Calculated properties

r2SCAN molecular dynamics gives a recoiling Ga atom in GaSb (F-43m) (bonded to 4 Sb, 144-atom cell at 0 K) (remark: not checked against measurements) a mean E_d for any lasting damage, 6 random directions of 11.9 eV, an E_d,min for any persistent damage (lowest of 10 recoil directions) of 6.04 eV, a mean TDE for producing a Frenkel pair of any atom, not only the struck one, over 6 random directions of 12.2 eV and a lowest TDE for a Frenkel defect, not necessarily of the recoiling atom, of 10 directions sampled of 6.04 eV.